DFT-r2SCAN gives tetragonal Pd3FeTi4(110) surface in P4/mmm (thickness t = 8.0 Å) a density of electronic states g(E) within roughly 0.2 eV on either side of the Fermi level of 1.008 states/eV per atom.